Computed values

At the rev-vdW-DF2 level, a (10-10) slab of intermetallic CaBi (about 13 Å thick, with Ba for the outermost Ca) (remark: doubtful) shows a work function of 1.77 eV.
At the HSE12s level, a (010)-oriented orthorhombic ordered Zr0.6Ti0.4N surface in Immm, orthorhombic (4.4 Å film) shows a work function of 2.56 eV.
According to HSEsol+SOC, a (100) slab of intermetallic RuIn3 (about 7 Å thick, with Pb for the outermost In) (remark: doubtful: this k-mesh is coarse for a metal) has a work function of 4.22 eV.
At the r2SCAN+D3(BJ) level, the (110) surface of AuSnSb2 in I-42d (4.5 Å film) shows a work function of 4.78 eV.